DFT results

The (10-10) surface plane of MgNi (space group P6_3/mmc, hexagonal) (8.6 Å thick film) was studied in r2SCAN+rVV10 (remark: doubtful: it includes the strain energy of another functional's geometry), where its specific surface energy equals 1.71 J/m^2.